Calculated properties

- Hf2Si (dihafnium silicide) (space group I4/mcm, tetragonal): DFT (r2SCAN) calculated Eg 0.00 eV
- V2Au3N (space group P-3m1, trigonal), (0001) facet: DFT (r2SCAN) surface energy σ 0.86 J/m^2
- Cu3TiTa3O11 (space group C2, monoclinic), temperature: 300: hybrid DFT (HSE06) isotropic average of κl at room temperature in the absence of isotopic disorder (HSE06 Boltzmann transport calculation) 2.08 W/m·K, four-phonon scattering rate normalized to the total rate for heat-carrying phonons at room temperature (BTE at the HSE06 level) 14.1 %, phonon mean free path at which the normalized cumulative κL reaches 0.5 (BTE with HSE06, T = 300 K) 11.7 nm
- SrGa2P2 (space group P6_3/mmc, hexagonal): DFT (r2SCAN) modulus of rigidity 50 GPa, Young's modulus E 121 GPa
- Pt2Ga2O7 (space group C2/m, monoclinic), (40-3) facet: DFT (r2SCAN) surface energy σ 1.06 J/m^2
- ThS2 (thorium disulfide) (space group P6_3/mmc, hexagonal): r2SCAN+D4 theoretical density 5.74 g/cm^3, decomposition energy ΔEd (compound minus competing phases) 488 meV per atom [experimental value: ThS2 (Pnma): density = 7.36 g/cm³ (theoretical density)]
- TlSe-type thallium indium disulfide (space group I4/mcm, tetragonal), temperature: 600, bands: hse06, carriers: holes, doping: 19: strained cells' stresses (r2SCAN+rVV10) longitudinal modulus M passed to AMSET 57 GPa
- GeAs2Te2Se2 (space group R-3m, rhombohedral): r2SCAN+D4 average volume per atom 25.3 Å³ per atom
- L21 Ru2TaGa: DFT (r2SCAN) modulus of rigidity 137 GPa, Young's modulus E 350 GPa
- HfAl4C4 (space group P6_3mc, hexagonal), (10-10) facet: DFT (r2SCAN) IP 4.17 eV
- Al2H3F3 (space group P1): DFT (r2SCAN) theoretical density 2.40 g/cm^3, decomposition energy ΔEd (compound minus competing phases) 38 meV per atom, cohesive energy Ec 4.03 eV atom⁻¹
- HfVCo (space group Imma, orthorhombic): a learned potential, Reuss's bound at 300 K, on a structure that the potential relaxed and DFT didn't KR (300 K, MLIP) 162.0 GPa
- Zn3GeAs2Se2 (space group P-4m2): r2SCAN+rVV10 modulus of rigidity 36 GPa, Young's modulus E 92 GPa
- PbSn3O8 (space group C222, orthorhombic): r2SCAN+rVV10 average volume per atom 14.1 Å³ per atom
- half-Heusler MgAuSn: DFT (r2SCAN) 300 K resistivity of 8-nm-wide square nanowires calculated with the r²SCAN functional 19.9 μΩ·cm
- TiV2C3 (space group P-3m1, trigonal): DFT (PBEsol) ω_log 35.5 meV, London penetration depth λL in the clean limit 58 nm, superconducting coherence length in the clean limit 33 nm, relative width of the superconducting gap distribution on the Fermi surface 41 %, λ⟨ω²⟩ 1386 meV²